Q: What does DFT-r2SCAN give for Sc6Mg2N (space group Fm-3m)?
A: The unscreened intraband plasma energy is 1.81 eV, the energy of the lowest plasmon mode is 12.24 eV, the −Re(ε)/Im(ε) at a wavelength of 633 nm is 0.48, the solar absorptance of an opaque sample is 44 %, the VLT (10 nm film) is 41 % and the ⟨ε_2^inter⟩ (800–2500 nm) is 38.